{"formula": "NbW3S4Se4", "sg": "Cm", "xc": "r²SCAN+D3(BJ)", "unit cell dimension a [angstrom]": 11.35, "cell length b [angstrom]": 6.567, "c-axis lattice parameter [angstrom]": 6.527, "calculated density [g/cm^3]": 7.704, "average distance from each atom to its closest neighbor [angstrom]": 2.451, "β (conventional cell) [deg]": 105.3}
{"formula": "L12 NbZn3", "sg": "Pm-3m", "case": "substitutional Al impurity at the Zn site, substituted fraction x = 1/24", "xc": "PBEsol", "unit cell dimension a [angstrom]": 3.881, "doped-site bond distance d_avg, averaged over the 12 nearest neighbours [angstrom]": 2.754, "volumetric strain based on volume per atom [%]": 0.192}
{"formula": "BiSb3S2Te4", "sg": "P1", "xc": "LDA", "unit cell dimension a [angstrom]": 4.148, "cell length b [angstrom]": 7.163, "c-axis lattice parameter [angstrom]": 9.975}
{"formula": "ordered Hf0.5Zr0.5O2", "sg": "Pc", "xc": "LDA", "unit cell dimension a [angstrom]": 5.069, "cell length b [angstrom]": 5.163, "c-axis lattice parameter [angstrom]": 5.224}
{"formula": "Hf2CH", "sg": "R-3m", "xc": "PBEsol", "unit cell dimension a [angstrom]": 3.280, "c-axis lattice parameter [angstrom]": 15.49}
{"formula": "Os2Si3", "sg": "Pbcn", "case": "Ge substituting for Si (9-fold site), 1 in 24", "xc": "PBEsol", "unit cell dimension a [angstrom]": 11.15, "cell length b [angstrom]": 8.989, "c-axis lattice parameter [angstrom]": 5.590, "doped-site bond distance d_avg, averaged over the 9 nearest neighbours [angstrom]": 2.665, "volumetric strain based on volume per atom [%]": 0.379}
{"formula": "SiP", "sg": "C2/m", "xc": "rVV10", "unit cell dimension a [angstrom]": 15.73, "cell length b [angstrom]": 3.568, "c-axis lattice parameter [angstrom]": 9.317, "calculated density [g/cm^3]": 2.342, "average distance from each atom to its closest neighbor [angstrom]": 2.294, "β (conventional cell) [deg]": 106.1, "measured": "SiP (Cmc21): density 2.4 g/cm³ (powder)"}
{"formula": "MgPbSeTe", "sg": "R3m", "xc": "PBE", "unit cell dimension a [angstrom]": 4.271, "c-axis lattice parameter [angstrom]": 21.38}